Calculated properties

When Cu2InGaSe4 in I-4 is calculated with GAM, the V/N is 26 Å^3/atom.
We ran HSE06 on BiLuO<sub>2</sub>Y in I4mm, No. 107 (remark: without LO-TO splitting) and found that its maximum zone-center phonon frequency (no LO-TO splitting) is 553 cm^-1.